Simulation summary

Task: estimate the rev-vdW-DF2 result for H_Si in NiSi(111) (Ni/Si-terminated, site depth 4.9 Å) (axes b < a < c, H sits at the side of the vacancy, whose formation is included).
Answer: height of H above the clean surface's top atoms -5.46 Å, displacement of H from the lattice site 0.94 Å, distance from H to the nearest Ni 1.66 Å, Bader charge of H -0.20 e and largest displacement of a host atom 0.23 Å

Task: estimate the r2SCAN+rVV10 result for hexafluorobutadiene adsorbed on 4H-SiC(0001), with one OH on each top Si atom (coverage 1.02 per nm², intact) (remark: an idealized termination).
Answer: net Bader charge on the adsorbate -0.01 e and vacuum level shift on adsorption 0.04 eV

Q: What does r2SCAN+rVV10 + spin-orbit coupling give for Mo-site Cu in free-standing 2H-MoSe2 single layer (remark: such values missed their lab check)?
A: The transition level above valence band (-1/-2) is 1.82 eV, the transition level below conduction band (-1/-2) is -0.35 eV and the transition level relative to the vacuum level (-1/-2) is -3.66 eV.

Task: estimate the r2SCAN+rVV10 result for Zr(MeCp)2Me(OMe) adsorbed on hydroxylated α-Al2O3(0001), with 15.3 bridging OH per nm² (undissociated, 0.73 molecules/nm²) (remark: not checked against measurements).
Answer: adsorption energy (negative if bound) -1.01 eV

Task: estimate the transition-state theory on ωB97M-V//r2SCAN+rVV10 result for (cyclopentadienyl)indium adsorbed on a full inhibitor layer of (dimethylamino)trimethylsilane (bound by SiMe3(NMe2) + H* → SiC3H9* + C2H7N; 2.8 per nm²), less one molecule per cell, on a-SiO2 slab with 4.1 surface OH per nm² (cell footprint 1.45 nm², gas pressure set to 10 Pa) (remark: not checked against measurements; one patch of a glass that a learned potential made; the slab has a lower form; with estimated vibrations).
Answer: log10 of the equilibrium fractional coverage by the intact molecule, ignoring reactions (250 °C) -6.5

Q: What does RPBE//r2SCAN+rVV10 give for the removal of one surface atom as NH3(g) on (0001) face of beta-Si3N4 bearing, per square nanometer, 6.0 F and 6.0 NH, then modified by adsorption of 0.7 HF per square nanometer (1.50 nm² surface cell) (remark: not checked against measurements; an upper bound)?
A: The removal energy (at the easiest site found, with any ligands taken from the surface) is 5.64 eV.

Task: estimate the B2GP-PLYP-D3(BJ)//ωB97X-D3(BJ) result for the gas-phase dissociative ionization e⁻ + PMe2Ph → PMePh⁺ + CH3 + 2 e⁻ (remark: not checked against measurements).
Answer: thermochemical threshold energy at 0 K 10.01 eV

Q: What does RPBE//r2SCAN+rVV10 give for the reaction Cl* + H* → HCl(g) (recombinative desorption) at neighbouring atoms of two dimers in one row (Si-Cl and Si-H) on otherwise H-covered Si(001)-2×1, calculated in a cell of four dimers (1.18 nm² surface cell) (remark: r2SCAN+rVV10 missed its lab check on barriers; a lower path may exist; the saddle may be that of another motion)?
A: The activation barrier is 2.83 eV, the reverse barrier (from the adsorbed products) is -0.01 eV and the overall barrier (largest rise from any state to a later one, desorption included) is 2.84 eV.

Q: What does rev-vdW-DF2 give for Si3H8(ads) on TiSi2(111) (C54 phase, Si termination) with a precoverage of 8.8 Si/nm² (surface cell area 1.36 nm²)?
A: The net Bader charge on the adsorbate is -0.06 e, the work function change on adsorption is -0.05 eV and the highest harmonic wavenumber of the adsorbate is 2150 cm-1.

Q: What does r2SCAN-D4//ωB97X-D3(BJ) give for the gas-phase dissociative ionization e⁻ + SnMe(CF3) → SnMe + CF3⁺ + 2 e⁻ (remark: not checked against measurements)?
A: The thermochemical threshold energy at 0 K is 11.40 eV.

Task: estimate the r2SCAN+rVV10 result for zinc blende GaN with Ca on 16.7% of the cation sites and Ta on 8.33% of the cation sites (stress-free, one quasi-random Ga36Ca8Ta4N48 cell).
Answer: effective coordination number of N 3.6 and mean bond length of N 1.971 Å

Q: What does DD-PBE0 + transition-state theory with r2SCAN prefactors give for vacant O site in amorphous In–Ga–Zn oxide (In:Ga:Zn = 1:1:4) (S2 (156-atom structural model)) (remark: a learned potential made the glass; not checked against measurements; corrected for the glass's own relaxation)?
A: The log10 of the defect's diffusivity in cm²/s (charge +2, at 100 °C) is -20.4, the log10 of the defect's diffusivity in cm²/s (charge +2, at 200 °C) is -15.9, the log10 of the defect's diffusivity in cm²/s (charge +2, at 300 °C) is -13.0 and the log10 of the defect's diffusivity in cm²/s (charge +2, at 400 °C) is -10.9.

Task: estimate the transition-state theory on rev-vdW-DF2//r2SCAN+rVV10 (no better than guessing on published processes) result for the initial uptake of tricarbonyl(trimethylenemethane)ruthenium after the inhibitor acetic acid (100 Pa; a layer with a one-molecule gap in each cell wherever it stays) on bare TiN(100) substrate compared with an amorphous Si3N4 substrate exposing 4.3 NH2 and 4.3 NH sites per nm² (precursor partial pressure 10 Pa) (remark: this method missed its lab check on sticking probabilities; first steps on ideal surfaces, not a film's selectivity; one patch of a glass that a learned potential made; the limits are for a further step that takes 1 s or no time; the slab has a lower form; this approach missed its lab check on selectivity; uptake on Si3N4 may be too low; uptake on TiN(100) is rough).
Answer: lower limit of log10 of the uptake rate on TiN(100) over that on Si3N4 (150 °C) -2.8, lower limit of log10 of the uptake rate on TiN(100) over that on Si3N4 (250 °C) -2.9, lower limit of log10 of the uptake rate on TiN(100) over that on Si3N4 (350 °C) -2.4, upper limit of log10 of the uptake rate on TiN(100) over that on Si3N4 (150 °C) 12.3, upper limit of log10 of the uptake rate on TiN(100) over that on Si3N4 (250 °C) 9.9 and upper limit of log10 of the uptake rate on TiN(100) over that on Si3N4 (350 °C) 8.4

Task: estimate the B3LYP-D4/C-PCM with no outer waters result for aqueous [Zn(H2PO4)(H2O)5]⁺ (octahedral, singlet, ligand bound by 1 phosphoryl O, protonated at phosphoryl O ×2; ligand, in any protonation state: phosphate).
Answer: O-H bond length of the most positive H 0.973 Å, zero-point energy 423.2 kJ/mol and coordination number of Zn 6

Q: What does r2SCAN give for Si3Ge in the P-4m2 structure with 6.25% substitution of Ge by Sn (7.5×10²⁰ cm⁻³) (ordered alloy phase, periodic dopants in the neutral charge state, undoped r2SCAN lattice vectors, spin-orbit effects omitted) (remark: not checked against measurements)?
A: The dopant scattering potential for electrons (rms matrix element times cell volume, between states 0.57 Å⁻¹ apart and 0.21 eV from the band edge) is 4 eV Å³.

Q: What does harmonic transition-state theory on optB88-vdW//rev-vdW-DF2 give for the reaction Ru(dmbd)(CO)* → Ru(dmbd)* + CO* on Ru(10-15) (dmbd: 2,3-dimethylbutadiene) (remark: the same calculation in rev-vdW-DF2 missed its lab check on barriers)?
A: The log10 of the forward rate constant in s⁻¹ (200 °C) is 10.8, the log10 of the forward rate constant in s⁻¹ (300 °C) is 11.3, the log10 of the forward rate constant in s⁻¹ (400 °C) is 11.7 and the log10 of the backward rate constant in s⁻¹ (300 °C, per site at unit coverages) is 10.6.

Task: estimate the r2SCAN result for a Cr atom occupying a Zr lattice site in monoclinic ZrO2 in P21/c (most stable configuration of each charge state) (remark: the supercell may bias an open shell's anisotropy; not checked against measurements).
Answer: slope of the formation energy with tensile biaxial strain in the (001) plane (charge -2, Fermi level at the valence band top) -131 meV/% and slope of the formation energy with tensile strain under uniaxial stress along [100] (charge -2, Fermi level at the valence band top) -74 meV/%

Task: estimate the r2SCAN result for the 22 non-hydroxyl O atoms (those within 4 Å of the defect) at an O vacancy holding two H (charge +2; as one H on metal and a hydroxyl; the missing O was bonded to 2 In, 1 Ga and 1 Zn; nearest metals Ga at 1.9 Å, Zn at 2.1 Å, In at 2.3 Å, In at 2.5 Å and Zn at 3.3 Å) in amorphous InGaZnO4 (cooled at 3 K/ps) (remark: not checked against measurements; a learned potential made the glass; without the cell's charged background, about 0.2 eV higher per unit of positive charge).
Answer: mean initial-state O 1s binding-energy shift (relative to the same atoms without the defect) 0.21 eV

Q: What does PBEsol ΔSCF on r2SCAN+rVV10 geometries give for an N atom (in C6H18HfN3; bonded to 2 C and Hf, and to Hf of the surface) of the adsorbed product of the step O-H* + Hf(NMe2)4 → O-Hf(NMe2)3* + HNMe2 on hydroxylated (001) surface of monoclinic HfO2 with 7.6 bridging OH groups per nm² (coverage = 0.95/nm2) (remark: not checked against measurements; the product may have lower forms)?
A: The core-level N 1s binding-energy shift (relative to N bonded to 2 C and Hf in gaseous Hf(NMe2)4) is -0.04 eV.

Task: estimate the PBEsol result for wurtzite AlN co-doped with Be (8.33% of cation sites) and Si (8.33% of cation sites) (unstressed, disorder represented by a single Al40Be4Si4N48 quasirandom cell).
Answer: static permittivity perpendicular to c (at fixed strain) 8.64 and static permittivity along c (at fixed strain) 10.37

Task: estimate the r2SCAN+rVV10 result for Sc-doped, O-deficient tetragonal HfO2 (P42/nmc) with Sc on 6.25% of cation sites and compensating vacancies on 1.56% of O sites (unstressed, disorder represented by a single Hf30Sc2O63 quasirandom cell).
Answer: volume per cation site 32.80 Å³

Q: What does HSE06-D3//r2SCAN+rVV10 give for atomic Cl adsorbed on hydroxylated rutile SnO2(110), with 4.7 terminal OH and 4.7 bridging OH per nm² (adsorbate loading of 0.78 per nm²) (remark: not checked against measurements; depends on the slab's thickness)?
A: The adsorption energy (negative if bound) is -0.61 eV and the adsorption energy (against half a free Cl2 molecule) is 0.70 eV.

Q: What does DD-r2SCAN give for a Hg atom occupying a Si lattice site in zinc-blende Si0.5Ge0.5 in F-43m (atomically ordered alloy, net magnetization 3 μB/cell (q = +1), 2 μB/cell (q = 0)) (remark: the spin is unsure; such values missed their lab check)?
A: The vertical emission energy if radiative (electron capture at charge +1) is 0.97 eV and the vertical photoionization energy (hole release from charge +1) is 0.13 eV.

Q: What does RPBE//rev-vdW-DF2 give for an adlayer of Cp on Cu(111) (0.9 nm² cell) (remark: not checked against measurements)?
A: The mean formation energy per adsorbate (1.1 per nm², against CH4(g) and H2(g)) is 6.96 eV, the mean formation energy per adsorbate (2.2 per nm², against CH4(g) and H2(g)) is 7.13 eV, the mean formation energy per adsorbate (3.3 per nm², against CH4(g) and H2(g)) is 7.30 eV and the mean formation energy per adsorbate (4.4 per nm², against CH4(g) and H2(g)) is 7.80 eV.